First-principles data

Compound & Case & Theory & Remark & Result \\
\hline
the reaction HCHO* → CH2* + O* on Ru(0001) precovered with 2.9 tmm per nm² & 1.02 nm² cell, tmm: trimethylenemethane & RPBE//rev-vdW-DF2 & - & reverse barrier referenced to the products adsorbed separately 1.90 eV; transition-state destabilisation relative to the clean surface, both energies referenced to the gas (positive = less stable) 1.07 eV \\
elementary step SiH2Cl2(ads) → SiH2Cl(ads) + Cl(ads) on CsCl-structured RuSi(110) terminated by both Ru and Si, at Ru precoverage of 16.5 nm⁻² & slab cell with a surface area of 0.97 nm² & RPBE//rev-vdW-DF2 & the surface itself rearranges; the program warned about an electronic state; an adsorbed state may be short-lived; a lower path, on which other bonds change too, may exist; the path may rise further; only an estimate, as no saddle converged; the top lies below the separated reactants or products & reverse barrier referenced to the products adsorbed separately 2.01 eV \\
loss of one O atom from adsorbed HCOOH to the Rh(211) surface, leaving CHOH* and O*, at a CO precoverage of 9.4 per nm² & slab cell with a surface area of 1.07 nm² & RPBE//rev-vdW-DF2 & the barrier may be too high, as the path starts above the reactants' lowest state & reverse barrier referenced to the products adsorbed separately 1.21 eV; TS energy vs. gas-phase reactant 3.10 eV; transition-state destabilisation relative to the clean surface, both energies referenced to the gas (positive = less stable) 2.33 eV \\
reaction CH3C(O)CHC(CH2)O* → CH3C(O)CHCCH2* + O* on Si-terminated IrSi(011) (axes b < a < c) precovered with 15.3 Si per nm² & slab cell with a surface area of 1.57 nm² & RPBE//rev-vdW-DF2 & the surface itself rearranges; the barrier may be too high, as the path starts above the reactants' lowest state; the layer is metastable & reverse barrier referenced to the products adsorbed separately 2.18 eV \\
elementary step HCOOH* → COOH* + H* on Br-covered Mo(321) with 6.3 preadsorbed Br atoms per nm² & slab cell with a surface area of 1.11 nm² & RPBE//rev-vdW-DF2 & - & reverse barrier referenced to the products adsorbed separately 0.92 eV; transition-state destabilisation relative to the clean surface, both energies referenced to the gas (positive = less stable) 1.23 eV \\